Simulation summary

| Compound | Case | Method | Remark | Solute-induced change in the work of separation per solute atom in the Rice-Wang model, solute on the Mo side after fracture (negative = embrittling) [eV] |
|---|---|---|---|---|
| interfacial Ru in the Mo(110)/N-TaN(0001) coincidence interface (N-terminated TaN, WC structure type) | A = 1.05 nm² per solute, coincidence lattice of 15:14 surface meshes, azimuthal rotation 0.4°, TaN strained by 1.4% and -0.7% | RPBE | the same calculation in r2SCAN missed its lab check; an idealized interface, with no sites tried inside the TaN; the fracture surfaces are metastable | -0.37 |